Calculated properties

Calculations on triclinic Ba17Cr12RhS36 (1-20) (#1) with r²SCAN yield a surface energy σ of 0.59 J m-2.
Calculations on hexagonal BaPd3Au2 (11-20) (#191) with r²SCAN yield a surface energy σ of 1.13 J m-2.
With r²SCAN, we obtain for ε-TaN (11-20) (#189) a surface energy σ of 2.90 J m-2.
With r²SCAN, we obtain for the (110) surface of Hf2Se3 (Cc) a surface energy σ of 0.69 J m-2.
Calculations on the (10-1) surface of LaB3O6 (C2/c) with r²SCAN yield a surface energy σ of 0.50 J m-2.
With r²SCAN, we obtain for tetragonal Zr5Hg2In (101) (#139) a surface energy σ of 1.62 J m-2.
Calculations on triclinic YAu3(NO2)4(NO3)16 (01-1) (#2) with r²SCAN+rVV10 (remark: may be polar) yield a surface energy σ of 0.36 J m-2.
With r²SCAN, we obtain for tetragonal Fe8Co (301) (#139) a surface energy σ of 2.58 J m-2.
With PBEsol, we obtain for tetragonal Cr3Si4 (001) (#139) (NM calculation) a surface energy σ of 2.63 J m-2.
Calculations on hexagonal Cu2HfGa (10-10) (#194) with r²SCAN yield a surface energy σ of 1.96 J m-2.
With r²SCAN+rVV10, we obtain for tetragonal InPS4 (112) (#82) a surface energy σ of 0.49 J m-2.
With r²SCAN, we obtain for rhombohedral Ba3Lu4O9 (10-17) (#155) a surface energy σ of 1.09 J m-2.
With r²SCAN, we obtain for cubic MgTiAu2 (211) (#225) a surface energy σ of 1.35 J m-2.
With r²SCAN, we obtain for monoclinic Gd2PdAl3 (10-1) (#11) a surface energy σ of 1.08 J m-2.
With r²SCAN, we obtain for the (2-1-12) surface of CaBi2O6 (P-31m) a surface energy σ of 0.83 J m-2.
With r²SCAN, we obtain for the (111) surface of Nb12InSn3 (Pmmm) a surface energy σ of 2.05 J m-2.
Calculations on tetragonal Ta2Mo3 (103) (#139) with r²SCAN+rVV10 yield a surface energy σ of 3.66 J m-2.
With r²SCAN, we obtain for orthorhombic ThNb2O7 (001) (#63) a surface energy σ of 0.84 J m-2.
Calculations on the (10-1) surface of LaAs5 (P21/m) with r²SCAN yield a surface energy σ of 0.38 J m-2.
With r²SCAN, we obtain for cubic AlSb (210) a surface energy σ of 0.87 J m-2.
With r²SCAN+rVV10, we obtain for monoclinic Y2RhGa3 (20-1) (#8) a surface energy σ of 1.20 J m-2.
Calculations on monoclinic Sc6N5 (021) (#12) with LDA yield a surface energy σ of 2.14 J m-2.
With PBEsol, we obtain for the (105) surface of Ti5Si2Sb (I4/mcm) a surface energy σ of 2.07 J m-2.
Calculations on tetragonal Mo2B (103) with r²SCAN yield a surface energy σ of 3.23 J m-2.